{"compound": "gaseous PtCl(CO)", "system": "name: carbonylchloroplatinum", "method": "ωB97X-D3(BJ)", "zero-point energy [eV]": 0.258, "lowest harmonic wavenumber ν̃_min [cm⁻¹]": 83, "highest vibrational frequency in the harmonic approximation [cm⁻¹]": 2197}
{"compound": "gaseous Sn(SiH3)2⁺", "system": "doublet, rearranged, cation of: bis(silyl)tin", "method": "ωB97X-D3(BJ)", "zero-point energy [eV]": 1.372}